Simulation summary

Task: estimate the PBE0 result for triclinic ZrKF₅ [P1̄, #2].
Answer: computed E_gap 8.94 eV